KEuP4O12 (P21/c) by r²SCAN -> volume magnetization μ0M 0.29 T
ZnVO3 (No. 63) by r2SCAN+U -> dE_g/dP 6.7 meV/GPa, calculated dE_g/d ln V -0.90 eV, calculated rate of change of the minimum vertical gap with the natural logarithm of volume -0.74 eV, volume dependence of the magnetic moment, ∂ln m/∂ln V 0.34, inverse volume compressibility 133 GPa
CsCeMo2O8 (P-3m1) by r2SCAN+U -> ΔHf -2.50 eV atom⁻¹
ordered W0.75Mo0.25 (No. 123) by r²SCAN -> average QTAIM atomic volume of W 16.2 Å^3, average QTAIM atomic volume of Mo 14.8 Å^3
Rb2NaSrCl5 (No. 36) by r2SCAN+rVV10 -> magnitude of the Sr quadrupole coupling constant 24.9 MHz, highest NQR transition frequency for Sr 4.15 MHz
Pb2NpS4 (No. 55) by r2SCAN+rVV10 -> n(Pb 6s) per atom summed over filled states 1.9, Pb 6s-band center vs. VBM (occupied states) -7.15 eV, n(Pb 6p) per atom summed over filled states 1.5, n(Np 6d) per atom summed over filled states 2.2, n(Np 5f) per atom summed over filled states 3.9, Np 5f-band center vs. VBM (occupied states) -1.09 eV
MnFe5(PO4)6 (No. 1) by r2SCAN+U -> 24 component of the elastic stiffness tensor in Voigt notation -12.7 GPa, 25 component of the elastic stiffness tensor in Voigt notation 0.1 GPa, 26 component of the elastic stiffness tensor in Voigt notation -25.8 GPa, 34 component of the elastic stiffness tensor in Voigt notation -13.1 GPa, 35 component of the elastic stiffness tensor in Voigt notation -17.4 GPa, 36 component of the elastic stiffness tensor in Voigt notation -9.6 GPa
Tl2GeBr4 (No. 12) by r2SCAN+rVV10 -> electron effective mass along b 0.21 m₀, me* (4° from a*) 0.29 m₀, me* at 4° from c 0.61 m₀
Ti5As2S (No. 55) by r²SCAN -> real part of the dielectric constant at a wavelength of 633 nm -0.34, dielectric loss factor ε″ at 633 nm wavelength 21
CuNiSnO4 (No. 74) by r2SCAN+U -> main component Vzz of the EFG tensor at Cu -23.3 ×10²¹ V/m², EFG asymmetry parameter η at the Cu site 0.49, magnitude of the Cu quadrupole coupling constant 124 MHz, highest NQR transition frequency for Cu 64.4 MHz, main component Vzz of the EFG tensor at Ni 2.31 ×10²¹ V/m², EFG asymmetry parameter η at the Ni site 0.14
Mn4CrO8 (No. 12) by r2SCAN+U -> 44 component of the elastic stiffness tensor in Voigt notation 28.2 GPa, 55 component of the elastic stiffness tensor in Voigt notation 35.5 GPa, 66 component of the elastic stiffness tensor in Voigt notation 105 GPa, 15 component of the elastic stiffness tensor in Voigt notation 5.9 GPa, 25 component of the elastic stiffness tensor in Voigt notation 0.9 GPa, 35 component of the elastic stiffness tensor in Voigt notation 10.7 GPa
Ti2Ir (I4/mmm) by r²SCAN -> Fermi-level DOS including spin-orbit effects 0.39 per eV per atom, E_coh with spin-orbit coupling 6.00 eV atom⁻¹
CaBiCoO5 (No. 14) by r2SCAN+U -> effective mass of holes in the b direction 8.9 m₀, valence-band hole effective mass at an angle of 9° to c 10 m₀, m* of holes at 9° from the normal to (100) 37 m₀
Ca3Pd2Zn3 (No. 63) by r²SCAN -> hyperbolic window width 0.00 eV, mean imaginary part of the interband dielectric function from 800 to 2500 nm 42
Pt2ZrSi (Cmcm) by r²SCAN -> shear modulus 88.5 GPa, Young's modulus (Y) 234 GPa, transverse contraction ratio 0.32, theoretical density 13.1 g/cm³, inverse volume compressibility 215 GPa, AU 0.21
Ca6RuN5 (No. 63) by r²SCAN -> shear modulus 24.6 GPa, Young's modulus (Y) 67.0 GPa, transverse contraction ratio 0.36, theoretical density 3.26 g/cm³, inverse volume compressibility 81.9 GPa, AU 3.9